In the lab, PbSe (Fm-3m) shows a band gap of 0.28 eV (300 K, direct). Calculations on rock salt lead(II) selenide with HSE06 yield a calculated energy gap of 0.78 eV.
With PBEsol, we obtain for a (0001)-oriented rhombohedral Pd8AuSn6 surface [#148] (t_film = 10.9 Å) a calculated energy gap of 0.00 eV.